r2SCAN on r2SCAN+rVV10 geometries predicts that an O atom (in C7H8OSi; bonded to C and Si; accepting an H bond from O) of the adsorbed product of the step O-H* + O-SiPh(OMe)2* → (O)2SiPh(OMe)* + MeOH (earlier: SiPh(OMe)3 binds at O-H and loses OMe as MeOH) on a-SiO2 with OH coverage of 4.1 nm⁻² (coverage = 0.69/nm2) (remark: one small patch, and a learned potential made the glass; the surface is metastable, as it has a lower form; the product may have lower forms) has a ground-state Bader charge of O of -1.39 e, a final-state Bader charge of O, including the core-hole charge of -0.79 e and an increase in the adsorbate's Bader electron population with the core hole (an overestimate of the charge transfer) of 0.11. r2SCAN on r2SCAN+rVV10 geometries predicts that a surface O atom (bonded to 5 Al; 2.2 Å below the adsorbate-free surface's top heavy atom; one of 2 alike) beside reacted SiF2 (split into Si (on O) and 2 × F (on Al)) on bare α-Al2O3(0001) (coverage 0.73 per nm²) (remark: other products may be lower) has a ground-state Bader charge of O of -1.70 e, a final-state Bader charge of O, including the core-hole charge of -0.99 e and a CLS_max − CLS_min for O 1s over like atoms (initial state) of 0.20 eV.